Calculated properties

## reaction Ru(tmm)(CO)3(g) + SiCl4(g) → Ru(s) + SiCl2(g) + 2 C2H2(g) + 3 CO(g) + 2 HCl(g), tmm: trimethylenemethane
r²SCAN+rVV10//rev-vdW-DF2 results
remark: this method missed its lab check, putting depositions too far uphill
ΔE_rxn (electronic): 10.90 eV
free energy of reaction, ΔGr, at 200 °C and a partial pressure of 1 bar for each gas: 5.87 eV
free energy of reaction, ΔGr, at 300 °C and a partial pressure of 1 bar for each gas: 4.94 eV
free energy of reaction, ΔGr, at 400 °C and a partial pressure of 1 bar for each gas: 4.02 eV